Computed values

The (100) surface of tetragonal NaBeP [P4/nmm, no. 129] (thickness t = 9.4 Å) was studied in r2SCAN, where its conduction band minimum below the vacuum level equals 2.22 eV.
The (100) surface of monoclinic CsAgS$_{3}$ [C2/c, no. 15] (thickness t = 11.2 Å) was studied in r2SCAN, where its conduction band minimum below the vacuum level equals 4.91 eV.
The (11$\bar{2}$0) surface of hexagonal Sr$_{2}$Au$_{2}$PAs [P$\bar{6}$m2, no. 187] (thickness t = 11.0 Å) was studied in r2SCAN, where its conduction band minimum below the vacuum level equals 3.61 eV.
Within HISS, the (010) surface of Cu2HgSiSSe3 [Cm] (12.0 Å film) is found to have a conduction band minimum below the vacuum level of 4.54 eV.
The (11$\bar{2}$0) surface of rhombohedral Cd$_{3}$Zn$_{2}$S$_{2}$Te$_{3}$ [R3m, no. 160] (thickness t = 4.3 Å) was studied in PBEsol, where its conduction band minimum below the vacuum level equals 3.41 eV.
Within PBEsol, the (001) surface of Li2O [P42/mnm] (13.8 Å film) is found to have a conduction band minimum below the vacuum level of 1.79 eV.
Within LAK, a neutral Se-on-Sn antisite (SeSn) (next to 4 S and 2 Se) in a sheet of Sn$_{3}$S$_{2}$Se$_{4}$ (27-atom simulation cell) is found to have a conduction band minimum below the vacuum level of 4.82 eV.
The (11$\bar{2}$0) surface of trigonal K$_{2}$AgCoH$_{6}$ [P$\bar{3}$m1, no. 164] (thickness t = 8.4 Å) was studied in HLE17, where its conduction band minimum below the vacuum level equals 2.87 eV.